Computed values

crystal  symmetry  method  result
La6Ge3SeS2  C2/m  r2SCAN+rVV10  absorption cross section per unit volume of a small sphere in water from 400 to 700 nm 15 μm²/μm³; absorption cross section per unit volume of a small sphere in water from 700 to 1350 nm 7.9 μm²/μm³
Au$_3$In$_8$La$_3$  C2/m  r²SCAN  maximum ρλ over the transport axes 45.8 ×10⁻¹⁶ Ω m²
Ge$_2$LaMg  I4$_1$/amd  r²SCAN  unscreened Drude ħω_p 3.09 eV; lowest principal unscreened plasma frequency 2.08 eV; lowest plasmon excitation energy 13.77 eV; solar absorptance at zero transmittance 46 %; T$_{lum}$ (film thickness 10 nm) 23 %; hyperbolic window width 0.00 eV
Ga$_3$Hf$_5$S  P6$_3$/mcm  r²SCAN  unscreened plasma frequency 2.45 eV; rms Fermi velocity ⟨v_F²⟩^(1/2) 2.79 ×10⁵ m/s; ρλ 25.1 ×10⁻¹⁶ Ω m²; smallest intraband plasma frequency 2.31 eV; largest principal plasma frequency 2.70 eV; product of resistivity and electron mean free path along the most favourable axis 20.4 ×10⁻¹⁶ Ω m²
Ca$_2$N$_3$P  Cmce  HSE  theoretical energy gap 3.90 eV
Bi$_4$CaO$_{13}$Si$_3$  P6$_3$  r²SCAN  rigidity modulus 46.0 GPa; Young's modulus 116 GPa; Poisson coefficient 0.27; volumetric mass density 6.82 g/cm3; bulk modulus 82.7 GPa; universal anisotropy factor A$_U$ 0.22
B$_4$FeSc  Pbam  r²SCAN  unscreened plasma frequency 2.66 eV; rms Fermi velocity ⟨v_F²⟩^(1/2) 3.19 ×10⁵ m/s; ρλ 24.5 ×10⁻¹⁶ Ω m²; smallest intraband plasma frequency 2.51 eV; largest principal plasma frequency 2.79 eV; product of resistivity and electron mean free path along the most favourable axis 23.3 ×10⁻¹⁶ Ω m²
C$_2$NZr$_3$  I4/mmm  r²SCAN  elastic stiffness C11 482 GPa; elastic stiffness C12 133 GPa; elastic stiffness C13 112 GPa; elastic stiffness C33 509 GPa; elastic stiffness C44 176 GPa; elastic stiffness C66 197 GPa
LaPtTl  P-62m  r²SCAN  real relative permittivity (n² − k²) at 633 nm -6.3; imaginary part of the dielectric function at 633 nm 19
Ca$_2$Na$_2$O$_{10}$Ta$_3$  I4/mmm  r²SCAN  absolute value of the nuclear quadrupole coupling constant of calcium 0.560 MHz; max. NQR freq. (Ca) 0.120 MHz
La$_3$Ru$_2$Sn$_3$  C2/m  r²SCAN  unscreened Drude ħω_p 2.85 eV; lowest principal unscreened plasma frequency 2.32 eV; lowest plasmon excitation energy 13.01 eV; solar absorptance at zero transmittance 45 %; T$_{lum}$ (film thickness 10 nm) 23 %; hyperbolic window width 0.00 eV
SrFe2As2  I4/mmm  HSE  maximum hole effective mass over all directions 4.3 m₀; m$_h$* (DOS) 1.3 m₀; effective density of states at the valence band edge at 300 K 3.6e+19 cm⁻³
GeTe$_2$Y$_3$  Immm  r2SCAN+rVV10  partial DOS of Y 4d states at E$_F$ per eV and Y atom 0.53; partial DOS of Ge 4s states at E$_F$ per eV and Ge atom 0.003; partial DOS of Ge 4p states at E$_F$ per eV and Ge atom 0.098; partial DOS of Te 5s states at E$_F$ per eV and Te atom 0.003; partial DOS of Te 5p states at E$_F$ per eV and Te atom 0.063
B$_2$Cu$_2$SSe$_3$  C2  r2SCAN shifted to the HSE06 gap  principal refractive index at 589 nm (15° from a) 2.96; refractive index along the b axis at 589 nm 3.04; n (λ = 589 nm, E at 43° to c) 3.05
La$_3$Mg$_2$O$_{14}$Sb$_3$  R-3m  r²SCAN  ⟨q$_{Bader}$⟩(La) 2.18 e; ⟨q$_{Bader}$⟩(Mg) 1.78 e; ⟨q$_{Bader}$⟩(Sb) 3.08 e; ⟨q$_{Bader}$⟩(O) -1.38 e
ScY$_4$Zn$_5$  P4/mmm  r²SCAN  partial DOS of Y 4d states at E$_F$ per eV and Y atom 1.43; partial DOS of Sc 3d states at E$_F$ per eV and Sc atom 1.34; partial DOS of Zn 3d states at E$_F$ per eV and Zn atom 0.023